DFT results

Zr3S2Se3Te [Cm], two-dimensional (2D) nanosheet, layer count 2
functional: r2SCAN+D3(BJ)
electron affinity χ: 5.1 eV

BaAgBi [P-6m2], (11-20) surface, 9.7 Å thick
functional: DFT (r2SCAN)
electron affinity χ: 3.0 eV

PtSbAs [P213], (001) surface, 6.2 Å film
functional: DFT-PBEsol
electron affinity χ: 4.5 eV

Ga3AlN2P2 [R3m], (11-20) surface, 7.0 Å film
functional: r2SCAN+SOC
electron affinity χ: 4.2 eV

CdSnGe2O6 [C2/c], (001) surface, 10.5 Å thick
functional: DFT-PBEsol
electron affinity χ: 4.0 eV

In5GaTeSe5, neutral antisite Te on the Se sublattice (TeSe) (site 2 of 5) in a sheet, supercell size: 36 atoms
functional: DFT-PBEsol
electron affinity χ: 4.2 eV

Ta3O7F [Cmmm], (010) surface, 16.0 Å thick
functional: hybrid DFT (HSE06)
electron affinity χ: 2.8 eV

ordered Sb2SSe0.5Te1.5 [Cm], two-dimensional (2D) nanosheet, layer count 2
functional: HSE06+D3(BJ)
remark: doubtful
electron affinity χ: 5.8 eV

BaSnS3 [Pnma], (010) surface, 7.9 Å thick
functional: DFT-PBEsol
electron affinity χ: 4.2 eV

MgMoO4 [C2/c], sheet, 1 layer
functional: HSE06+D3
electron affinity χ: 4.3 eV

KAsF6 [R-3m], (11-20) surface, 11.2 Å thick
functional: r2SCAN+D3(BJ)-ATM
electron affinity χ: 3.5 eV

ordered W0.5Mo0.5SeTe, two-dimensional (2D) nanosheet
functional: TM
electron affinity χ: 3.8 eV

ordered AlP0.5Sb0.5 [I-42d], (110) surface, 4.1 Å thick
functional: hybrid DFT (HSE06)
electron affinity χ: 3.5 eV

AuInTe2 [I-42m], (001) surface, 20.7 Å thick
functional: HSEsol
remark: doubtful: the cell may not be fully relaxed
electron affinity χ: 4.2 eV

YInSe3 [R3c], (11-20) surface, 10.6 Å thick
functional: vdW-DF-C09
electron affinity χ: 4.7 eV

Te2SeO7 [Pmn21], two-dimensional (2D) nanosheet, layer count 2
functional: HSE06+D3(BJ)
electron affinity χ: 4.6 eV